| formula | symmetry | case | functional | remark | result |
|---|---|---|---|---|---|
| amorphous In-Ga-Zn oxide (In:Ga:Zn = 2:2:1) | - | O atom (neighbours Ga at 1.81 Å (which has 4 O), Ga at 1.92 Å (5 O), In at 2.18 Å (6 O)), defect-free, quenched sample 1, 1 eV broadening, energy scale calibrated to ZnO's measured peak | r²SCAN with a full core hole | such values missed their lab check; a learned potential made the glass | O K-edge absorption onset at a cross section of 0.25 Mb 532.29 eV; center of gravity of the O K-edge absorption from 528 to 548 eV 538.25 eV; energy position of peak 1 of 2 in the O K-edge X-ray absorption near-edge structure 535.8 eV; O K-edge absorption peak energy (2nd of 2 peaks) 543.9 eV |
| La in place of Hf at the head-to-tail 90° domain wall on (011) in polar orthorhombic (Pca21) Hf0.5Zr0.5O2 | - | a twin that exchanges b and c, by the operation (a,c,b), cations ordered in planes that alternate along a, charge -1, defect at (0, 0, 0) of the non-polar parent's cell, one defect per 75 Å² of wall, wall moving with oxygen staying in its cation tetrahedron | PBEsol on r²SCAN+rVV10 geometries | not checked against measurements | total barrier to moving the same area of domain wall with no defect present 0.068 eV |
| InGaZnO$_4$ | P2/m | gallium–oxygen divacancy, ordered-cation cell, O site, neighbours 2 Ga + 2 Zn, d$_{avg}$ = 1.99 Å, M = 1 μB (q = +2), M = 2 μB (q = +1), metastable at q = +2 | DD-r²SCAN | may be a broken-symmetry spin state; one charge is never the lowest (negative U); such values missed their lab check | reorganisation energy λ for q = +2, starting at the q = +1 equilibrium geometry 1.10 eV; electron–phonon coupling strength (Huang–Rhys factor) in charge state +2, from the geometry of charge state +1 34; effective phonon energy at charge +2, +2/+1 configuration coordinate 27 meV; reorganisation energy λ for q = +1, starting at the q = +2 equilibrium geometry 1.18 eV; electron–phonon coupling strength (Huang–Rhys factor) in charge state +1, from the geometry of charge state +2 34; effective phonon energy at charge +1, +2/+1 configuration coordinate 31 meV |
| bare AlN(10-10) | - | surface Al atom (bonded to 3 N, and to O of the adsorbate; level with the adsorbate-free surface's top heavy atom) beside intact adsorbed MoO2Cl2, coverage 1.08 per nm² | HSE06 ΔSCF on r²SCAN+rVV10 geometries | its lab check passed, but had no case like this; partly dissociated, with a bond stretched by over 18%; its calibration, in a metal, may not carry over; at best metastable, as a reacted form is lower | Al 2p3/2 binding energy (referenced to the vacuum level of the adsorbate-free surface, calibrated to one measured line) 77.75 eV |
| amorphous Al$_2$O$_3$ film surface with an areal OH density of 7.2/nm² | - | reaction C4H12NSi* + H2O → C4H13NOSi + H* at a full inhibitor layer of bis(dimethylamino)dimethylsilane (bound by SiMe2(NMe2)2 + H* → SiC4H12N* + C2H7N; 1.8 per nm²), in-plane cell area 1.11 nm², pressure of the gas 10 Pa | transition-state theory on HSE06-D3(BJ)//r²SCAN+rVV10 | r2SCAN+rVV10 missed its lab check on layers' densities and losses; a higher saddle may lie on the way; one patch of a glass that a learned potential made; the slab has a lower form; with estimated vibrations | log10 of the rate constant from the adsorbed state in s⁻¹ at 250 °C -5.5 |
| wurtzite GaN in which Be replaces 12.5% of the cations and 4.17% of the N sites are left vacant for charge compensation | - | stress-free, single Ga$_{42}$Be$_6$N$_{46}$ special quasirandom structure, collective polarization reversal through the hexagonal-BN-like intermediate | DFT-LDA | not checked against measurements | ΔE$_{sw}$ (switching barrier) 444.4 meV per formula unit; reaction energy of polarization switching, E$_{final}$ − E$_{initial}$, without dopant rearrangement 26.7 meV per formula unit; P$_{sp}$ (half the switching charge along c) 131.5 μC/cm2 |
| alpha-GaN | - | manganese replacing gallium, most stable geometry for each charge state | hybrid DFT (HSE06) | not checked against measurements | CTL (+1/0) referenced to the valence band edge, cell volume changed hydrostatically by -1.5% 0.917 eV; CTL (+1/0) referenced to the valence band edge, cell volume changed hydrostatically by +1.5% 0.855 eV; defect level E(+1/0) − E$_v$, (001) biaxial strain of -2% 0.959 eV; defect level E(+1/0) − E$_v$, (001) biaxial strain of +2% 0.698 eV; thermodynamic transition level (+1/0) relative to the valence band maximum, uniaxial stress along [100] giving -1% strain, energetically preferred orientation 0.846 eV; thermodynamic transition level (+1/0) relative to the valence band maximum, uniaxial stress along [100] giving +1% strain, energetically preferred orientation 0.865 eV |
| wurtzite GaN with 4.17% Zn and 4.17% Hf on the cation sublattice | - | zero pressure, one Ga$_{44}$Zn$_2$Hf$_2$N$_{48}$ SQS | DFT-LDA | not checked against measurements | longitudinal bulk acoustic wave velocity along the c axis, open circuit 7.70 km s⁻¹ |
| wurtzite GaN with 4.17% Sc on the cation sublattice | - | no applied stress, one quasirandom Ga$_{46}$Sc$_2$N$_{48}$ supercell, lowest-energy route found for polarity inversion of 48 f.u., path unconstrained | DFT (r2SCAN) | not checked against measurements | ΔE$_{sw}$ (switching barrier) 110.1 meV per formula unit |
| polar orthorhombic (Pca21) ZrO$_2$ with La on 12.5% of the cation sites and compensating vacancies on 3.12% of the O sites, with the dopants filling adjacent cation planes in turn, normal to the polar phase's b axis | - | Zr$_{28}$La$_4$O$_{62}$ periodic cell, no epitaxial constraint, relaxed lattice | DFT (PBEsol) | linear only in small fields | tr(ε^S)/3 (static, relative) 31.1; static relative permittivity ε$_r$ along the long axis a at constant strain 27.2; static dielectric constant along b at fixed strain 29.1; low-frequency dielectric constant along [001], the polar axis, at constant strain 36.9 |
| quartz (SiO$_2$) | P3$_2$21 | complex formed by aluminum replacing silicon and germanium replacing silicon, charge -1, C1 symmetry, local vibrational mode: the only one, mostly of atoms other than the defect's Al, in a phonon gap | HSE06 at r²SCAN's lattice | its lab check passed, but had no case like this | harmonic frequency ω 974 cm-1 |
| Σ61 (954)[-111] symmetric tilt grain boundary in bcc Mo | - | - | DFT (r2SCAN) | not checked against measurements | work of separation, W$_{sep}$ 4.90 J m-2 |
| clean Si(001)-2x1 | - | reaction SiH2Cl2(g) → SiHCl2* + H* (dissociative adsorption; SiHCl2 goes to the Si atom and H to the Ga atom) at the two atoms of one dimer (bare Si and bare Ga), slab model with a 2.36 nm² lateral cell | transition-state theory on rev-vdW-DF2//r²SCAN+rVV10 | r2SCAN+rVV10 missed its lab check on barriers | log10 of the number of barrier crossings per second per free site from the gas at 1 Torr, 400 °C -0.8; log10 of the number of barrier crossings per second per free site from the gas at 1 Torr, 600 °C -0.3; log10 of the number of barrier crossings per second per free site from the gas at 1 Torr, 800 °C 0.1; log10 of the number of barrier crossings per second per free site from the gas at 1 Torr, 1000 °C 0.4; log10 of the rate constant in s⁻¹ from the adsorbed state at 400 °C 6.9; log10 of the rate constant in s⁻¹ from the adsorbed state at 600 °C 8.0 |
| monoclinic Ga$_2$O$_3$ | - | silver replacing gallium, most stable geometry for each charge state | hybrid DFT (HSE06) | the supercell may bias an open shell's anisotropy; not checked against measurements | dE_f/dε for biaxial strain in the (001) plane, tension positive, q = 0 -118 meV/%; formation energy change per unit tensile strain under [100] uniaxial stress, defect charge 0 -23 meV/% |
| adsorbate-free cubic-phase TaN(100) with structural distortion | - | O atom (bonded to Ta of the surface; one of 2 alike) of reacted O2 (split into 2 × O (on Ta)), adsorption density 0.65 nm⁻² | r²SCAN+rVV10 | the thin slab distorts; the surface is metastable, as it has a lower form; other products may be lower | distance from adsorbate O to the bonded surface Ta atom 1.72 Å; height above the topmost non-hydrogen atom of the adsorbate-free surface 1.7 Å |
| cubic diamond (C) | - | palladium interstitial | hybrid DFT (HSE06) | a lower state may be missing; not converged with the cell's size; this method missed its lab check on levels | ZPL (h⁺ capture at q = -1) 3.20 eV; Franck-Condon shift d$_{FC}$ for capture of a hole by a center of charge -1 0.20 eV; average phonon energy for hole capture in charge state -1 96 meV; lower bound on the Huang–Rhys factor S for hole capture in charge state -1 2.1; classical NMP hole-capture barrier (initial charge state -1) 11.38 eV; emission peak energy for radiative hole capture in charge state -1 3.00 eV |
| Rh | Fm-3m | one carbon atom captured by a single vacancy, vacancies in thermal equilibrium, CH$_4$ and H$_2$ partial pressures of 1 bar each, neglecting compound formation | r²SCAN+rVV10 on rescaled r²SCAN geometries | not checked against measurements | log10 of the equilibrium concentration of dissolved C in atoms per host atom at 100 °C -38.4; log10 of the equilibrium concentration of dissolved C in atoms per host atom at 400 °C -18.6; log10 of the equilibrium concentration of dissolved C in atoms per host atom at 800 °C -9.2 |
| the 180° domain wall on (010) in polar orthorhombic (Pca21) HfO2 | - | with the tetragonal pattern kept and the polar layers shifted by half a cell, strained across the polar axis by -3% along a and 0% along b | r²SCAN+rVV10 | not checked against measurements | theoretical E$_g$ (of a single domain, on the supercell's k-mesh) 4.93 eV; theoretical E$_g$ (with the walls, on the supercell's k-mesh) 4.87 eV; valence band maximum relative to that of a single domain 0.05 eV; ΔE$_c$ relative to a single domain -0.01 eV |
| amorphous In-Ga-Zn oxide (In:Ga:Zn = 10:1:1) | - | O atom (bonded to 4 In; 3.06 Å from the defect) at an O vacancy (charge +2; the missing O was bonded to 3 In and 1 Zn; nearest metals In at 2.5 Å, In at 2.5 Å, In at 2.6 Å, Zn at 2.7 Å and In at 3.3 Å) | LAK on r²SCAN geometries | such values missed their lab check; a learned potential made the glass | ¹⁷O quadrupole coupling C_Q (eQV_zz/h) -2.15 MHz |
| the gas-phase dissociative electron attachment e⁻ + HCl → Cl + H⁻ | - | - | ωB97M-V//ωB97X-D3(BJ) | not checked against measurements | 0 K thermochemical limit for the reaction 3.63 eV |
| amorphous In-Ga-Zn oxide (In:Ga:Zn = 4:1:1) | - | nearest metal to an H on metal at an O vacancy holding one H (charge +1) | LAK ΔSCF on r²SCAN geometries | not checked against measurements; a learned potential made the glass; without the cell's charged background, about 0.2 eV higher per unit of positive charge; some sites include a lasting rearrangement of the glass | site-averaged In 3d CLS (8 In sites, site BE minus mean In BE in the defect-free film) 0.17 eV; In 3d BE shift vs. the defect-free film's In mean (lowest of 8 In sites) -0.09 eV; highest In 3d core-level shift among 8 In sites, relative to the mean In 3d binding energy of the defect-free film 0.54 eV; mean core-level binding-energy shift ΔE$_B$ of In 3d (5 sites bonded to 4 O and 1 H, zero at the In average of the defect-free film) 0.15 eV; mean core-level binding-energy shift ΔE$_B$ of In 3d (3 sites bonded to 5 O and 1 H, zero at the In average of the defect-free film) 0.20 eV |
| Zr$_2$Si | I4/mcm | jump of one matrix zirconium atom into an adjacent vacant zirconium site, 3.53 Å hop along (0.18, -0.5, 0) in fractional coordinates | RPBE + a wind-force scattering model | the same calculation in r2SCAN missed its lab check; not relaxed in its magnetic state; its sign is often wrong in transition metals | electron-wind coefficient K = Z*$_{wind}$ ρ for current along the jump (negative for a push along the electron flow) -77 μΩ cm |
| H-covered Si(001)-2×1, strained by −1.5% in its plane | - | neutral Ge atom on Si's site, 2.29 nm² cell | r²SCAN+rVV10 | - | avg. Ge-host bond length (top atomic layer) 2.40 Å; average bond distance ⟨r⟩ to the surrounding host atoms for Ge in the second atomic plane 2.38 Å; mean length of the Ge atom's bonds to the host (in the third atomic layer (between the dimer rows)) 2.40 Å; mean length of the Ge atom's bonds to the host (in the third atomic layer (under a dimer row)) 2.37 Å; mean length of the Ge atom's bonds to the host (in the fourth atomic layer (between the dimer rows)) 2.39 Å; mean length of the Ge atom's bonds to the host (in the fourth atomic layer (under a dimer row)) 2.35 Å |
| gas-phase reaction VO(OH)3 → VO(OH)2 + OH | - | - | PBE0-D3(BJ) | not checked against measurements | bond dissociation enthalpy at 298 K 382.0 kJ mol⁻¹; ΔS$_{rxn}$ at 298 K and 1 bar 171 J/(mol K) |
| adlayer of cod on Si-terminated PtSi(011) (axes b < a < c) | - | 1.58 nm² cell, cod: 1,5-cyclooctadiene | r²SCAN+rVV10//rev-vdW-DF2 | not checked against measurements; the surface itself rearranges; a forced packing, past saturation | coverage-averaged adsorption energy at 4.4/nm², per adsorbate, negative when stable -0.15 eV |
| second transition state in the aqueous cleavage of the Ge-H bond of GeH(GeH3)F-H (a cluster model of germanium) by HF | - | 3 further explicit waters, etchant at 1 mol/L, associative path; at this point: Ge-H breaks and H transfer | ωB97M-V/SMD//B3LYP-D4 | - | Ge-H Wiberg bond order (bond to the leaving group) 0.39; IAO partial charge of the central Ge 0.99 e; intrinsic atomic orbital (IAO) charge of the departing hydrogen -0.25 e |
| gaseous AsHCl2 | - | name: dichloroarsine | CCSD(T)//ωB97X-D3(BJ) | - | vertical IE 10.44 eV |
| NH-functionalized TiN(111) with all sites of the next N plane taken by NH | - | reaction N-H* + RuO4 → N-RuO3(OH)*, 0.93 nm² of surface per supercell | rev-vdW-DF2//r²SCAN+rVV10 | r2SCAN+rVV10 missed its lab check on barriers; a structure isn't fully relaxed; includes a rearrangement of the surface | energy barrier with respect to the adsorbed state 0.91 eV |
| dissociation of H from adsorbed BHOC(CH$_3$)(CHC(CH$_3$)(O)), leaving BOC(CH$_3$)(CHC(CH$_3$)(O))* with H* also adsorbed, at Ir(211) | - | - | rev-vdW-DF2 | not checked against measurements | reaction energy with each species adsorbed separately -1.02 eV |
| reaction cyclo[CCHCHCHCH]* → CHCHCHCCH* on Hf/N-terminated HfN(100) | - | - | harmonic transition-state theory on r²SCAN+rVV10//rev-vdW-DF2 | the same calculation in rev-vdW-DF2 missed its lab check on barriers; the program warned about an electronic state | 200 °C forward rate constant, log10(k/s⁻¹) -5.9; 300 °C forward rate constant, log10(k/s⁻¹) -2.6; 400 °C forward rate constant, log10(k/s⁻¹) -0.3; log10 of the reverse rate coefficient in s⁻¹ at 300 °C 6.4 |
| bare Cu(111) surface | - | reaction Hf(NEtMe)4 → Hf(NEtMe)3* + NEtMe* (Hf(NEtMe)4 = tetrakis(ethylmethylamido)hafnium) at a full inhibitor layer of butanethiol (bound by BuSH → C4H9S* + ½ H2; 6.1 per nm²), in-plane cell area 1.48 nm², pressure of the gas 10 Pa | transition-state theory on r²SCAN+rVV10 | not checked against measurements; a higher saddle may lie on the way; a product has no bond to the surface, and might desorb; a surface atom is drawn up, over an unknown barrier; from a constrained structure, not a true saddle; includes a rearrangement of the surface; the product can fall back, so it assumes a further step that takes 1 s; the top may be a constrained point on the way into the layer; with estimated vibrations | log₁₀ of the net reaction rate per surface site (s⁻¹) at 150 °C, side reactions ignored -39.9; log₁₀ of the net reaction rate per surface site (s⁻¹) at 250 °C, side reactions ignored -35.5; log₁₀ of the net reaction rate per surface site (s⁻¹) at 350 °C, side reactions ignored -32.4 |
| C in place of one W atom 1.2 Å below the Si-terminated tetragonal WSi2(112) surface | - | C relaxes off the site | rev-vdW-DF2 | a host atom moved far off its site; metastable, as a structure with a displaced host atom lies lower | vertical offset of C above the highest atoms of the clean substrate -0.97 Å; displacement Δr of C from its nominal lattice site 1.28 Å; C–Si nearest-neighbour distance 1.85 Å; Bader charge on C -2.45 e; max. host atom displacement 1.47 Å |